Simulation summary

B3LYP-D4/C-PCM with no outer waters gives aqueous-phase [Co(C₂H₃N₄)(H₂O)₅]+ (octahedral, quartet, ligand bound by 1 ring N; ligand, in any protonation state: 3-amino-1,2,4-triazole) a O-H bond length of the most positive H of 0.971 Å, a zero-point energy of 496.3 kJ/mol and a coordination number of Co of 6. B3LYP-D4/C-PCM with no outer waters gives aqueous [AlF(OH)(H2O)4]⁺ (octahedral, singlet) a O-H bond length of the most positive H of 0.972 Å, a zero-point energy of 304.1 kJ/mol and a coordination number of Al of 6. B3LYP-D4/C-PCM with no outer waters gives aqueous-phase [Hg(C₃H₄N₂)(OH)(H₂O)]+ (T-shaped, singlet, ligand bound by 1 ring N, protonated at ring N; ligand, in any protonation state: imidazole) a O-H bond length of the most positive H of 0.970 Å, a zero-point energy of 286.2 kJ/mol and a coordination number of Hg of 3. B3LYP-D4/C-PCM with no outer waters predicts that aqueous [Si(C3H4O3)(OH)3]⁻ (trigonal bipyramidal, singlet, ligand bound by 1 alcohol O and 1 carboxyl O; ligand, in any protonation state: L-lactate) has a O-H bond length of the most positive H of 0.968 Å, a zero-point energy of 307.7 kJ/mol and a coordination number of Si of 5. B3LYP-D4/C-PCM with no outer waters predicts that aqueous-phase [In(HCO₃)(OH)(H₂O)₄]+ (octahedral, singlet, ligand bound by 1 O, protonated at O; ligand, in any protonation state: carbonate) has a O-H bond length of the most positive H of 0.973 Å, a zero-point energy of 366.3 kJ/mol and a coordination number of In of 6. B3LYP-D4/C-PCM with no outer waters gives AsO₂(HO₂)₂(OH)²⁻ (aq) (trigonal bipyramidal, singlet, ligand bound by 2 O, protonated at O ×2; ligand, in any protonation state: peroxide) a O-H bond length of the most positive H of 0.972 Å, a zero-point energy of 140.2 kJ/mol and a coordination number of As of 5. B3LYP-D4/C-PCM with no outer waters gives FeF₃(OH)²⁻ (aq) (distorted tetrahedral, quintet) a O-H bond length of the most positive H of 0.967 Å, a zero-point energy of 40.7 kJ/mol and a coordination number of Fe of 4. B3LYP-D4/C-PCM with no outer waters predicts that aqueous-phase [Cu(CHO₂)(H₂O)₅]+ (octahedral, doublet, ligand bound by 1 carboxyl O; ligand, in any protonation state: formate) has a O-H bond length of the most positive H of 0.972 Å, a zero-point energy of 380.2 kJ/mol and a coordination number of Cu of 6.